Formula; Case; Functional; Remark; Result
interstitial H in the Cu(111) subsurface; least strongly bound atom of the H adlayer (15.8 nm⁻², 8 per cell), lowest-energy site at a depth of 2.15 to 4.3 Å, other adatoms remaining on the surface; r2SCAN+rVV10 on rescaled rev-vdW-DF2 geometries; the same calculation in rev-vdW-DF2 missed its lab check on pure metals; energy relative to adsorbed H 0.42 eV
amorphous In-Ga-O with In:Ga = 1:1; "Ga atom (neighbours O at 1.89, 1.90, 1.92 and 2.05 Å; H at 1.71 Å; nearest metal Ga at 3.09 Å; 1.71 Å from the defect) at interstitial H (charge -1; as H on metal; nearest metals Ga at 1.7 Å, In at 2.0 Å, Ga at 3.3 Å, In at 3.3 Å and In at 3.4 Å)"; LAK on r2SCAN geometries; "such values missed their lab check; a learned potential made the glass; usually not the lowest form at this charge"; "⁷¹Ga quadrupolar coupling constant C_Q 17.9 MHz; asymmetry parameter η of the electric field gradient tensor 0.63"